Formula	System	Method	Remark	Result
V_O near the orthorhombic HfO₂(100)/amorphous Al₂O₃ interface	layer: amorphous Al₂O₃, distance from interface 1: 4.2 Å, bonded atoms: 3 Al	HISS	one site in one model; a metastable level in HSE06; the same calculation in HSE06 missed its lab check	trap energy above the o-HfO₂ valence band maximum, +1/0 transition 4.30 eV
V_O near the orthorhombic HfO₂(100)/amorphous SiO₂ interface	mixed Hf/Si coordination (1 Hf, 1 Si), 0.6 Å inside a-SiO₂ from interface 1	r2SCAN meta-GGA	one site in one model; a metastable level in HSE06; the same calculation in HSE06 missed its lab check	trap energy above the o-HfO₂ valence band maximum, +2/+1 transition 3.28 eV; trap energy above the o-HfO₂ valence band maximum, +1/0 transition 2.05 eV; trap energy above the o-HfO₂ valence band maximum, 0/-1 transition 4.79 eV